Calculated properties

Crystal; Space group; Method; Volume [Å³/atom]
LaSeF (lanthanum fluoride selenide); P-6m2; r2SCAN; 21.3